First-principles data

GGA-PBE predicts that ZrTaNbMo$_{3}$C$_{6}$ in Pm, no. 6 (remark: doubtful: it includes the strain energy of another functional's geometry) has an energy of mixing ΔE$_{mix}$ (reference states: ZrTa$_{2}$Mo$_{3}$C$_{6}$ and ZrNb$_{2}$Mo$_{3}$C$_{6}$, both in space group P2/m) of -0.393 meV atom⁻¹.